Q: What does r2SCAN+rVV10//rev-vdW-DF2 give for the reaction Rh(CH3CH(CH2)CH3)(CO)2* → Rh(CH3C(CH2)CH3)(CO)2* + H* on Al/Rh-terminated RhAl(110) (remark: the same calculation in rev-vdW-DF2 missed its lab check; the barrier may be too low, as DFT didn't follow the whole path)?
A: The forward barrier E$_a$,fwd, referenced to the adsorbed reactant is 0.23 eV.

Task: estimate the r2SCAN+rVV10//rev-vdW-DF2 result for the H-transfer step from adsorbed CH$_3$ to the Cu(111) surface, CH$_3$* → CH$_2$* + H* (remark: the same calculation in rev-vdW-DF2 missed its lab check).
Answer: forward barrier E$_a$,fwd, referenced to the adsorbed reactant 1.39 eV

Q: What does r2SCAN+rVV10//rev-vdW-DF2 give for the dissociation step *Rh(C$_2$H$_5$)F$_5$ → *RhF$_5$ + *C$_2$H$_5$ on the (111) facet of Rh (remark: the same calculation in rev-vdW-DF2 missed its lab check; the energy of spin polarization is rev-vdW-DF2's; may be too high, as its change with spin is borrowed; a much lower path may exist; the slab's lower magnetic state isn't used)?
A: The forward barrier E$_a$,fwd, referenced to the adsorbed reactant is 1.17 eV.

Task: estimate the r2SCAN+rVV10//rev-vdW-DF2 result for IrO(hfac)(a) → IrO(a) + hfac(a) on the iridium (111) surface (hfac: hexafluoroacetylacetonate) (remark: the same calculation in rev-vdW-DF2 missed its lab check).
Answer: forward barrier E$_a$,fwd, referenced to the adsorbed reactant 0.67 eV

Q: What does optB88-vdW//rev-vdW-DF2 give for the reaction TaH2(Cp)* → TaH2* + (Cp)* on N-terminated ε-TaN(10-11) (remark: the same calculation in rev-vdW-DF2 missed its lab check; a much lower path may exist; DFT didn't follow the whole path)?
A: The forward barrier E$_a$,fwd, referenced to the adsorbed reactant is 1.60 eV.

Q: What does rev-vdW-DF2 give for MoOI$_4$(ads) → MoOI$_3$(ads) + I(ads) on hexagonal MoSi$_2$(10$\bar{1}$1) (Si termination) (remark: this method missed its lab check; the saddle has no imaginary mode on a rigid slab; the saddle is mainly another motion than the bond's breaking; further bonds break past the saddle)?
A: The forward barrier E$_a$,fwd, referenced to the adsorbed reactant is 0.18 eV and the transition-state energy relative to the gas-phase reactant is -3.81 eV.

Q: What does r2SCAN+rVV10//rev-vdW-DF2 give for the H-transfer step from adsorbed CHOH to the Mo(111) surface, CHOH* → COH* + H* (remark: the same calculation in rev-vdW-DF2 missed its lab check)?
A: The forward barrier E$_a$,fwd, referenced to the adsorbed reactant is 0.33 eV.

Task: estimate the RPBE//rev-vdW-DF2 result for the fragmentation of adsorbed CHCHCC into C$_2$H$_2$ and C2 adspecies on Si-terminated CoSi$_2$(111).
Answer: forward barrier E$_a$,fwd, referenced to the adsorbed reactant 1.09 eV

Task: estimate the RPBE//rev-vdW-DF2 result for IrCl(CO)$_2$_ad → Ir(CO)$_2$_ad + Cl_ad on IrSi (011) (Si-terminated, axes b < a < c).
Answer: forward barrier E$_a$,fwd, referenced to the adsorbed reactant 0.73 eV

Task: estimate the optB88-vdW//rev-vdW-DF2 result for the reaction RuO(PhEt)* → RuO* + PhEt* on Ru(0001) (PhEt: ethylbenzene) (remark: the same calculation in rev-vdW-DF2 missed its lab check; DFT didn't follow the whole path; an earlier saddle may be higher).
Answer: forward barrier E$_a$,fwd, referenced to the adsorbed reactant 0.77 eV

Q: What does r2SCAN+rVV10//rev-vdW-DF2 give for the reaction AlH2(Me-amd)* → AlH(Me-amd)* + H* on Al-terminated θ-CuAl2(001) (Me-amd: N,N'-dimethylacetamidinate) (remark: the same calculation in rev-vdW-DF2 missed its lab check)?
A: The forward barrier E$_a$,fwd, referenced to the adsorbed reactant is 0.70 eV and the transition-state energy relative to the gas-phase reactant is -1.88 eV.

Task: estimate the r2SCAN+rVV10//rev-vdW-DF2 result for the reaction Zr(CH3NCH2)* → Zr* + CH3NCH2* on Si-terminated ZrSi2(021) (axes c < a < b) (remark: the same calculation in rev-vdW-DF2 missed its lab check).
Answer: forward barrier E$_a$,fwd, referenced to the adsorbed reactant 1.18 eV

Task: estimate the r2SCAN+rVV10//rev-vdW-DF2 result for the reaction N2H4* → 2 NH2* on Mo/N-terminated β-Mo2N(001) (remark: the same calculation in rev-vdW-DF2 missed its lab check).
Answer: forward barrier E$_a$,fwd, referenced to the adsorbed reactant 0.31 eV and transition-state energy relative to the gas-phase reactant -1.60 eV

Task: estimate the r2SCAN+rVV10//rev-vdW-DF2 result for SiH$_2$CH$_3$(a) → SiHCH$_3$(a) + H(a) on the (110) face of CsCl-prototype RuSi terminated by both Ru and Si (remark: the same calculation in rev-vdW-DF2 missed its lab check).
Answer: forward barrier E$_a$,fwd, referenced to the adsorbed reactant 0.54 eV

Q: What does RPBE//rev-vdW-DF2 give for HN(CH$_3$)$_2$* → N(CH$_3$)$_2$* + H* on Al/Co-terminated CoAl(110)?
A: The forward barrier E$_a$,fwd, referenced to the adsorbed reactant is 1.17 eV and the transition-state energy relative to the gas-phase reactant is 0.90 eV.

Q: What does rev-vdW-DF2 give for the reaction AlH3Cl* → AlH3* + Cl* on W(110) (remark: this method missed its lab check)?
A: The forward barrier E$_a$,fwd, referenced to the adsorbed reactant is 0.43 eV.